Formula  Space group  System  Functional  Remark  Result
zinc-blende gallium arsenide  F-43m  Si-C pair (Si_Ga–C_As), charge 0, C3v symmetry, local vibrational mode: the 4th highest of 4  r2SCAN  -  fraction of the mode's kinetic energy localized on the defect's Si atom 0.61; fraction of the mode's kinetic energy localized on the defect's C atom 0.12; maximum kinetic energy distribution (KED) fraction among the 3 gallium atoms 2.11 Å from the defect's carbon 0.04; 2nd largest fractional contribution to the mode kinetic energy among the 3 Ga neighbours 2.11 Å away from the C of the defect 0.04; mode KE fraction on one Ga at 2.11 Å from defect C (3rd highest of 3 values) 0.04; fraction of the mode's kinetic energy on an As atom 2.46 Å from the defect's Si (largest fraction among 3 such atoms) 0.04
quartz-type germanium dioxide  -  Y-P pair (Y_Ge–P_Ge), charge 0, C1 symmetry, local vibrational mode: the 8th highest of 9, mostly of atoms other than the defect's P, in a phonon gap  r2SCAN  -  fraction of the mode's kinetic energy on a nearby Ge atom 0.04
c-indium oxide  -  Zn-N pair (Zn_In–N_O), charge -1, C1 symmetry, local vibrational mode: the only one, mainly a stretch of In-N  r2SCAN  -  fraction of the mode's kinetic energy localized on the defect's N atom 0.83; squared amplitude of the normalised mass-weighted eigenvector on one In atom at a distance of 2.11 Å from the defect N 0.03; angle between ⟨111⟩ and the displacement of the defect N atom 22 °
wurtzite gallium nitride  P63mc  S-Mn pair (S_N–Mn_Ga), charge +1, Cs symmetry, local vibrational mode: the 2nd highest of 3, in a phonon gap  r2SCAN  -  fraction of the mode's kinetic energy localized on the defect's S atom 0.75; fractional contribution to the mode kinetic energy from a Ga neighbour 2.25 Å away from the S of the defect 0.07; fraction of the mode's kinetic energy on a Ga atom 2.24 Å from the defect's S atom (larger fraction of 2 such atoms) 0.07; mode KE fraction on one Ga at 2.24 Å from defect S (lower of 2 values) 0.06; angle of the mode eigenvector to the crystallographic c axis at the defect's sulfur atom 67 °
diamond (carbon)  -  C-As pair (C_i–As_C), charge -1, Cs symmetry, local vibrational mode: the 5th highest of 5 found about its light atoms, mostly of atoms other than the defect's C  r2SCAN  the defect has a further local mode, which wasn't calculated  fractional contribution of a nearby carbon atom to the kinetic energy of the mode (3rd highest of 3 such contributions) 0.03
wurtzite aluminum nitride  P63mc  Si-B pair (Si_Al–B_Al), charge -1, C1 symmetry, local vibrational mode: the 2nd highest of 4, mainly a stretch of N-B, in a phonon gap  r2SCAN  -  squared amplitude of the normalised mass-weighted eigenvector on one Al atom at a distance of 2.20 Å from the defect B 0.04
3C-silicon carbide  -  C-B pair (C_Si–B_Si), 3C polytype, charge 0, Cs symmetry, local vibrational mode: the highest of 6, mostly of atoms other than the defect's C and B, in a phonon gap  r2SCAN  -  2nd largest fractional contribution to the mode kinetic energy among the 3 C neighbours 1.65 Å away from the B of the defect 0.04; mode KE fraction on one C at 1.65 Å from defect B (3rd highest of 3 values) 0.03